DFT results

DFT (PBEsol) run on AgAuHg2S2 (P-1) finished: shear modulus (Hill average) = 6.09 GPa, Young's modulus (Hill average) = 17.17 GPa, Poisson's ratio (Hill average) = 0.410, longitudinal speed of sound in a polycrystal = 2.074 km/s, transverse speed of sound in a polycrystal = 0.808 km/s, elastic Debye temperature = 96.11 K